DFT results

With r2SCAN+rVV10 with HSE06 band edges, we obtain for trigonal CaI2 (0001) on trigonal MgBr2 (0001) a hole barrier from CaI2 into MgBr2 of 1.13 eV and an electron barrier from MgBr2 into CaI2 of -0.0541 eV.